DFT results

rutile HfO2 (P42/mnm), +2.4% uniaxial strain along [100]; WC; calculated smallest direct gap 3.913 eV; vs experiment: unstrained HfO2 (phase not stated): smallest direct gap = 5.9 eV